Calculated properties

According to r2SCAN+rVV10, an O vacancy near the interface of HfO2/SiO2 on Si0.75Ge0.25(001) strained to Si (0.3 Å into the Si0.75Ge0.25 from interface 1, the upper (001) face of Si0.75Ge0.25 against SiO2, total charge 0, reaction: Si-Si + H2S → Si-SH + H-Si) (remark: one path at one site in one model; an end point may not be fully relaxed; not checked against measurements) has an initial-state energy relative to the isolated neutral site and gas-phase H₂S of -1.31 eV.